At the transition-state theory on r2SCAN+rVV10 level, one H2 molecule in low-density amorphous form of SiO$_{2}$ (closest guest–host pair H···O at 2.52 Å, in one cell's bottleneck, bounded by a ring of 9 Si plus 9 O and centred 2.68 Å from the nearest atom of the glass without the guest) (remark: not checked against measurements; the glass is a bond-switching model; may be far too high, as there is hardly a barrier; one of the path's saddles is unconfirmed, so the barrier may be too low; uncertain by an order of magnitude or more; a real film may be far more permeable) shows a log₁₀ gas permeability in mol·m/(m²·s·Pa), that cell, dilute limit, 25 °C of -12.7, a log₁₀ gas permeability in mol·m/(m²·s·Pa), that cell, dilute limit, 200 °C of -12.4, a log₁₀ gas permeability in mol·m/(m²·s·Pa), that cell, dilute limit, 400 °C of -12.2 and a log₁₀ gas permeability in mol·m/(m²·s·Pa), that cell, dilute limit, 900 °C of -11.9.